| Compound | System | Functional | Remark | Result |
|---|---|---|---|---|
| Si dangling bond (backed by two O and one Si) with added SH near the interface of SiO2 on Si0.75Ge0.25(110) strained to Si | distance from interface 1 into the amorphous SiO2: 1.4 Å | r2SCAN | one site in one model; its depth differs with its charge; this method missed its lab check | length of the S-H bond, charge 0 1.348 Å; harmonic S-H stretch wavenumber, charge state 0 2634 1/cm; anharmonic sulfur-hydrogen stretching wavenumber, charge 0 2537 1/cm; harmonic S–D stretching frequency, charge state 0 1892 1/cm; anharmonic fundamental S–²H stretch wavenumber, charge state 0 1841 1/cm |
| amorphous In-Zn oxide (In:Zn = 1:5) | O atom (of a hydroxyl; neighbours Zn at 1.99 Å (which has 4 O), Zn at 2.04 Å (4 O), Zn at 2.16 Å (5 O); H at 1.024 Å; 1.02 Å from the defect) at interstitial H (charge +1; as a hydroxyl; nearest metals Zn at 2.2 Å, Zn at 2.4 Å, Zn at 2.5 Å, Zn at 2.6 Å and Zn at 3.0 Å), 1 eV broadening, energy scale calibrated to ZnO's measured peak | LAK with a full core hole on r2SCAN geometries | not checked against measurements; a learned potential made the glass; includes a lasting rearrangement of the glass | O K-edge absorption cross section at the 1st of 2 peaks 1.05 Mb; O K-edge XAS peak cross-section (peak 2 of 2) 1.03 Mb |